DFT results

At the HSE06 on r2SCAN geometries level, an O atom (bonded to 1 In, 2 Ga and 1 Zn; 3.95 Å from the defect) at interstitial H (charge -1; as a hydroxyl; nearest metals In at 2.6 Å, Ga at 2.8 Å, In at 2.9 Å, Ga at 3.0 Å and In at 3.1 Å) in non-crystalline In–Ga–Zn oxide with [In]:[Ga]:[Zn] = 2:3:1 (remark: such values missed their lab check; a learned potential made the glass; metals trap two of the electrons, and in HSE06 such forms are almost never as stable as charge +1; includes a lasting rearrangement of the glass) shows a ¹⁷O C_Q of -1.91 MHz. According to LAK on r2SCAN geometries, an O atom (bonded to 2 In and 2 Ga; to 1 In and 2 Ga without the defect; 3.20 Å from the defect) at interstitial H (charge +1; as a hydroxyl; nearest metals Zn at 2.4 Å, In at 2.7 Å, In at 2.8 Å, Zn at 2.9 Å and Ga at 3.2 Å) in amorphous In-Ga-Zn oxide (In:Ga:Zn = 1:4:1) (remark: such values missed their lab check; a learned potential made the glass) has a ¹⁷O C_Q of 2.34 MHz. According to LAK on r2SCAN geometries, an O atom (bonded to 1 Ga and 3 Zn; 3.46 Å from the defect) at an O vacancy with one H 4.2 Å away (charge -1; as H on metal; the missing O was bonded to 4 Zn; the metals nearest to the vacant site are Zn at 1.5 Å, Zn at 1.7 Å, In at 2.1 Å, Zn at 2.7 Å and Zn at 3.3 Å) in non-crystalline In–Ga–Zn oxide with [In]:[Ga]:[Zn] = 1:1:4 (remark: such values missed their lab check; a learned potential made the glass; it may ionize in a larger cell; metals trap two of the electrons, and in HSE06 such forms are almost never as stable as charge +1) has a ¹⁷O C_Q of 2.19 MHz. At the LAK on r2SCAN geometries level, an O atom (bonded to 1 Ga and 2 Zn; 3.40 Å from the defect) at interstitial H (charge -1; as a hydroxyl; nearest metals Zn at 2.2 Å, Zn at 2.3 Å, Zn at 2.3 Å, Zn at 2.4 Å and Zn at 2.5 Å) in amorphous GaZnO_x (Ga/Zn = 1/5) (remark: such values missed their lab check; a learned potential made the glass; it may ionize in a larger cell; metals trap two of the electrons, and in HSE06 such forms are almost never as stable as charge +1) shows a ¹⁷O C_Q of 4.03 MHz. According to LAK on r2SCAN geometries, an O atom (bonded to 2 Ga and 1 Zn; to 3 Ga without the defect; 2.01 Å from the defect) at an O vacancy (charge +2; the missing O was bonded to 1 Ga and 3 Zn; nearest metals Ga at 2.1 Å, Zn at 2.7 Å, Zn at 2.8 Å, Zn at 2.9 Å and Ga at 3.2 Å) in amorphous GaZnO_x (Ga/Zn = 1/1) (remark: such values missed their lab check; a learned potential made the glass; includes a lasting rearrangement of the glass) has a ¹⁷O C_Q of 5.34 MHz. According to HSE06 on r2SCAN geometries, an O atom (bonded to 2 Ga and 1 Zn; 3.81 Å from the defect) at an O vacancy (charge +2; the missing O was bonded to 1 Ga and 2 Zn; nearest metals Zn at 2.1 Å, Zn at 2.1 Å, Ga at 2.5 Å, Zn at 2.9 Å and Zn at 3.3 Å) in amorphous GaZnO_x (Ga/Zn = 1/2) (remark: such values missed their lab check; a learned potential made the glass; includes a lasting rearrangement of the glass) has a ¹⁷O C_Q of 5.80 MHz. At the LAK on r2SCAN geometries level, an O atom (bonded to 4 In; 3.48 Å from the defect) at an O vacancy holding one H (charge +1; as H on metal; the missing O was bonded to 2 In and 2 Zn; nearest metals Zn at 2.2 Å, Zn at 2.3 Å, In at 2.3 Å, In at 2.6 Å and In at 3.0 Å) in amorphous In-Zn oxide (In:Zn = 2:1) (remark: such values missed their lab check; a learned potential made the glass) shows a ¹⁷O C_Q of -1.80 MHz. At the r2SCAN level, an O atom (bonded to 2 In and 1 Ga; 2.67 Å from the defect) at interstitial H (charge -1; as H on metal; nearest metals In at 1.8 Å, In at 2.2 Å, In at 2.5 Å, Ga at 3.0 Å and Ga at 3.2 Å) in amorphous In-Ga oxide (In:Ga = 1:1) (remark: such values missed their lab check; a learned potential made the glass; usually not the lowest form at this charge) shows a ¹⁷O C_Q of 4.85 MHz and a quadrupolar asymmetry of 0.43. At the LAK on r2SCAN geometries level, an O atom (bonded to 3 In and 1 Ga at 1.90 to 2.47 Å) in amorphous InGaO_x (In/Ga = 2/1) (no defects, quench #4) (remark: such values missed their lab check; a learned potential made the glass) shows a ¹⁷O C_Q of 2.44 MHz. According to r2SCAN with semicore states, an O atom (bonded to 1 Ga and 3 Zn at 1.86 to 2.00 Å) in non-crystalline In–Ga–Zn oxide with [In]:[Ga]:[Zn] = 1:1:2 (no defects, quench #7) (remark: such values missed their lab check; a learned potential made the glass) has a ¹⁷O C_Q of 1.65 MHz. According to LAK on r2SCAN geometries, an O atom (bonded to 3 Ga; 3.00 Å from the defect) at an O vacancy (charge +2; the missing O was bonded to 3 Ga; nearest metals Ga at 2.3 Å, Ga at 2.3 Å, Ga at 2.5 Å, Ga at 3.1 Å and Ga at 3.1 Å) in amorphous Ga2O3 (remark: such values missed their lab check; a learned potential made the glass) has a ¹⁷O C_Q of 4.67 MHz. At the LAK on r2SCAN geometries level, an O atom (bonded to 1 In and 3 Ga at 1.87 to 2.60 Å) in amorphous InGaO_x (In/Ga = 1/5) (no defects, quench #6) (remark: such values missed their lab check; a learned potential made the glass) shows a ¹⁷O C_Q of 5.08 MHz.